Calculated properties

1. Sc6Ru5Sn [Immm]: r2SCAN meta-GGA elastic constant C11 218 GPa, elastic constant C12 92.7 GPa, elastic constant C13 104 GPa, elastic constant C22 221 GPa, elastic constant C23 97.4 GPa, elastic constant C33 222 GPa
2. tetragonal La-Ir-Pd-Sn compound La2Ir3PdSn4 [P-4m2, No. 115]: r2SCAN meta-GGA Im ε_inter at ħω = 3 eV 9.2, Im ε_inter at ħω = 5 eV 7.4
3. orthorhombic lithium copper uranium sulfide LiCuUS4 [Imm2, No. 44]: HSE06 hybrid DFT computed band gap 1.31 eV
4. monoclinic iron cobalt germanide Fe5Co4Ge [C2/m, No. 12]: r2SCAN meta-GGA bulk resistivity times mean free path along the axis where the product is largest 16.9 ×10⁻¹⁶ Ω m², spin polarization of the current 88 %
5. YSe2 [P21/c]: r2SCAN meta-GGA ΔEf -1.81 eV per atom
6. orthorhombic hafnium cobalt arsenide Hf7Co2As2 [Imm2, No. 44]: r2SCAN meta-GGA net magnetic moment μ 0.00 μ_B/atom
7. monoclinic thallium lead uranium sulfide Tl3Pb2US6 [C2/m, No. 12]: r²SCAN+rVV10 effective electron mass in the a direction 3.3 mₑ, electron effective mass along [010] 6.6 mₑ
8. monoclinic titanium vanadium aluminum carbide Ti4V2Al3C3 [C2/c, No. 15]: r2SCAN meta-GGA atomic volume 13.1 Å^3/atom
9. triclinic yttrium manganese tungsten oxide YMnW2O8 [P1, No. 1]: r²SCAN+U shifted to the HSE06 gap computed absorption onset energy minus bandgap 0.06 eV, E_onset (direct absorption, α = 10/μm) 3.56 eV, direct contribution to the absorption coefficient at 589 nm 2.2 per μm, photovoltaic efficiency limit of a 0.5 μm film from direct optical transitions 21.6 %
10. orthorhombic lanthanum europium platinum germanide LaEuPt2Ge4 [Amm2, No. 38]: r2SCAN meta-GGA computed band gap 0.00 eV
11. orthorhombic Lu-Pd compound Lu3Pd5 [Cmcm, No. 63]: r2SCAN meta-GGA Lu 5d PDOS per atom integrated over occupied states 1.9, centroid of the occupied Lu 5d PDOS (EF = 0) -3.02 eV, Lu 4f PDOS per atom integrated over occupied states 14, centroid of the occupied Lu 4f PDOS (EF = 0) -5.07 eV, Pd 4d PDOS per atom integrated over occupied states 9.3, centroid of the occupied Pd 4d PDOS (EF = 0) -3.43 eV
12. MnIn2SnCl6 [R-3]: r²SCAN+U+rVV10 electron band mass 0.75 mₑ